| compound | case | method | d_Mn-O (new bond, final state) [Å] |
|---|---|---|---|
| α-cristobalite SiO2(101) with 4.9 single silanols per nm² | reaction O-Mn(EtCp)* + HCOOH → O-Mn(O2CH)* + EtCpH (co-reactant's ligand exchange; following O-H* + Mn(EtCp)2 → O-Mn(EtCp)* + EtCpH; the grafted Mn is bonded to one O and one OH of the surface), 1.63 nm² cell | r2SCAN+rVV10 | 2.00 |